Relaxed structures from a DFT study of the aqueous oxidation of the Si-Si bond of SiF3-SiH3 (a cluster model of silicon) by H2O2 with NH3; 3 further explicit waters, its parts already together, multistep oxidation

They can include metastable forms and fragments. Learned potentials proposed many of the starting structures.

The reactants' complex (3 F, 14 H, 1 N, 5 O and 2 Si atoms, singlet), relaxed in B3LYP-D4 in a continuum of water:
25
pbc="F F F"
F -0.006 -2.075 -2.436
Si -0.8 -2.542 -1.119
F -1.653 -3.797 -1.693
F -1.971 -1.474 -0.862
Si 0.427 -3.328 0.701
O 0.609 -0.44 -0.427
O 0.673 0.047 0.926
N -1.83 0.186 1.704
O 1.982 2.435 1.099
O 0.857 3.795 -0.975
O -0.495 1.567 -1.757
H 0.282 -4.804 0.727
H -0.144 -2.747 1.937
H 1.848 -2.957 0.536
H 1.534 1.554 1.028
H 0.224 0.333 -0.944
H -2.229 -0.744 1.85
H -0.326 0.096 1.234
H -1.957 0.707 2.575
H 2.928 2.245 1.009
H -2.406 0.645 0.994
H -0.009 2.41 -1.56
H 1.541 4.081 -1.599
H 1.348 3.36 -0.231
H -0.426 1.446 -2.716

The products' complex (3 F, 14 H, 1 N, 5 O and 2 Si atoms, singlet), relaxed in B3LYP-D4 in a continuum of water:
25
pbc="F F F"
F 1.622 -0.017 1.569
Si 0.456 1.266 1.519
F 1.129 1.853 2.895
F -0.655 2.56 1.54
Si -2.401 0.186 1.641
O -0.756 0.138 1.644
O 1.001 1.761 0.029
N 0.573 -2.239 0.232
O 2.558 0.117 -1.539
O -0.95 1.562 -1.911
O 0.072 -0.939 -2.208
H -2.872 -1.22 1.665
H -2.925 0.892 2.836
H -2.921 0.846 0.417
H 1.245 -2.998 0.073
H 1.662 1.175 -0.413
H 1.005 -1.5 0.818
H 0.294 -1.82 -0.685
H -0.252 -2.615 0.71
H 3.071 -0.561 -1.073
H 1.768 -0.357 -1.885
H -0.298 1.763 -1.197
H -1.816 1.593 -1.474
H -0.196 -1.371 -3.032
H -0.414 -0.074 -2.17

An intermediate (3 F, 14 H, 1 N, 5 O and 2 Si atoms, singlet), relaxed in B3LYP-D4 in a continuum of water:
25
pbc="F F F"
F 0.86 -3.051 -1.879
Si 0.078 -2.214 -0.702
F -0.921 -3.564 -0.377
F -1.216 -1.429 -1.384
Si 0.614 -2.195 1.598
O 1.132 -0.808 -0.874
O 1.264 -0.27 -2.229
N 1.486 1.487 0.701
O -0.046 2.093 -1.873
O -0.99 1.483 2.03
O -2.139 1.011 -0.429
H 1.593 -1.165 2.034
H 1.157 -3.526 1.989
H -0.636 -1.982 2.38
H 2.329 1.519 1.282
H -1.502 1.269 1.215
H -3.073 1.202 -0.607
H 1.479 2.28 0.052
H 1.455 0.6 0.148
H -0.348 2.496 -2.701
H 0.774 0.593 -2.15
H -1.119 0.723 2.618
H 0.627 1.525 1.3
H -1.99 0.098 -0.742
H -0.868 1.825 -1.4

An intermediate (3 F, 14 H, 1 N, 5 O and 2 Si atoms, singlet), relaxed in B3LYP-D4 in a continuum of water:
25
pbc="F F F"
F 0.287 -1.512 -2.945
Si -0.027 -2.107 -1.454
F -0.603 -3.563 -2.068
F -1.512 -1.644 -0.948
Si 1.518 -3.111 -0.007
O 0.628 -0.392 -0.858
O 0.583 -0.366 0.595
N -1.85 0.353 1.258
O -0.291 3.337 0.457
O 1.832 1.853 1.253
O -0.637 1.688 -1.64
H 1.941 -4.415 -0.593
H 0.878 -3.417 1.299
H 2.74 -2.301 0.213
H 0 4.229 0.211
H 0.103 0.439 -1.179
H -2.295 0.823 0.463
H -0.839 0.032 0.973
H -2.421 -0.455 1.525
H 0.518 2.887 0.82
H -1.809 1.007 2.046
H 2.016 1.811 2.203
H 1.402 0.969 1.023
H -0.576 2.35 -0.897
H -1.583 1.505 -1.75

An intermediate (3 F, 14 H, 1 N, 5 O and 2 Si atoms, singlet), relaxed in B3LYP-D4 in a continuum of water:
25
pbc="F F F"
F 1.757 -0.032 -0.13
Si 0.758 0.702 0.971
F 0.9 -0.679 1.986
F 0.684 2.089 -0.101
Si 1.597 2.15 2.618
O -1.12 -0.171 -2.559
O -2.05 0.544 -1.721
N -0.105 -2.3 -1.008
O -0.867 0.419 0.68
O -1.854 -2.104 1.28
O 0.685 1.778 -2.787
H 1.773 1.52 3.955
H 2.926 2.684 2.203
H 0.698 3.325 2.793
H -0.412 0.516 -2.738
H -1.61 0.521 -0.824
H -0.084 -3.193 -1.512
H 0.845 -2.055 -0.704
H -0.724 -2.376 -0.175
H -0.465 -1.54 -1.632
H -1.226 -0.41 1.067
H -2.802 -2.252 1.134
H -1.647 -2.565 2.108
H 1.562 1.489 -3.082
H 0.78 1.943 -1.822

An intermediate (3 F, 14 H, 1 N, 5 O and 2 Si atoms, singlet), relaxed in B3LYP-D4 in a continuum of water:
25
pbc="F F F"
F -1.127 0.503 1.98
Si -0.821 -0.176 0.441
F -0.07 -1.522 1.179
F -2.311 -0.973 0.409
Si -1.571 1.777 -0.719
O 0.802 0.63 0.283
O 2.026 -0.11 0.657
N 1.047 2.571 2.184
O 2.088 -0.899 -1.988
O -0.489 -1.068 -1.259
O -1.191 -3.644 -1.411
H -1.072 1.906 -2.122
H -1.193 3.063 -0.051
H -3.063 1.833 -0.83
H 0.937 1.842 1.423
H 1.649 -0.89 1.117
H 0.235 3.198 2.175
H 1.1 2.108 3.098
H 1.9 3.121 2.034
H 2.349 -0.681 -1.064
H 2.497 -1.758 -2.174
H -0.769 -2.026 -1.295
H 0.452 -1.027 -1.595
H -2.002 -3.764 -1.931
H -1.401 -4.016 -0.539
